Formula, Space group, Case, Theory, Volume [Å³ per atom]
NiRuSi2, P4/mmm, under 6 GPa, PET-OMat-S (machine-learned potential), 12